{"formula": "V2AlC", "sg": "P6_3/mmc", "case": "point defect Y_V", "xc": "r2SCAN", "magnetic moment on the Y atom [Bohr magnetons]": 0, "relaxation volume [Å^3]": 15.7, "nearest Y–C separation [Å]": 2.29, "nearest Y–Al separation [Å]": 2.76, "nearest Y–V separation [Å]": 2.96}
{"formula": "Hf", "sg": "P6_3/mmc", "case": "Y diffusion via vacancies, on Hf's site, paired with a vacancy of Hf", "xc": "r2SCAN", "transition-state yttrium magnetic moment [Bohr magnetons]": 0, "relaxation volume at the saddle point [Å^3]": -1.3, "minimum Y-Hf distance at the transition state [Å]": 3.09}